{"formula": "Au2DySi2", "sg": "No. 139", "xc": "r²SCAN", "resistivity at 300 K (a) [μΩ cm]": 19, "resistivity at 300 K (c) [μΩ cm]": 18}
{"formula": "CoZrP", "sg": "No. 62", "xc": "r²SCAN", "vibrational free energy (50 K) [meV/atom]": 46, "vibrational free energy (100 K) [meV/atom]": 44, "vibrational free energy (200 K) [meV/atom]": 33, "vibrational free energy (298 K) [meV/atom]": 12, "vibrational free energy (600 K) [meV/atom]": -91, "vibrational free energy (1000 K) [meV/atom]": -287}